{"formula": "tetragonal YTi2Rh2 intermetallic", "sg": "I4/mmm", "case": "neutral H in an interstitial position (H_i), 25-atom cell, from the pure elements", "xc": "GAM", "remark": "doubtful: it includes the strain energy of another functional's geometry", "E_f [eV]": 0.2}
{"formula": "orthorhombic zirconium niobium molybdenum sulfide Zr2NbMoS8", "sg": "Imm2", "case": "neutral S vacancy (V_S) (site 4 of 4), 24-atom cell, from the pure elements", "xc": "PET-MAD-S 1.6 (machine-learned potential)", "remark": "doubtful: it includes the strain energy of another functional's geometry", "E_f [eV]": 2.8}
{"formula": "Co5Ge", "sg": "Cmmm", "case": "neutral O interstitial, 36-atom cell, Co-rich", "xc": "SOGGA", "remark": "doubtful: it includes the strain energy of another functional's geometry", "E_f [eV]": 0.2}
{"formula": "tetragonal barium copper tin antimonide Ba2Cu4SnSb3", "sg": "P-4m2", "case": "neutral Ba vacancy (V_Ba), 30-atom cell, from the pure elements", "xc": "PBEsol", "E_f [eV]": 3.8}